Computed values

1. MoPt2-type WPt2: RPBE (remark: not checked against measurements) electron-phonon coupling constant λ 0.494, λ_tr (∥ a) 0.668, transport electron-phonon coupling constant λ_tr along b 0.485, λ_tr,c 0.527, Allen-Dynes logarithmic average phonon frequency 13.8 meV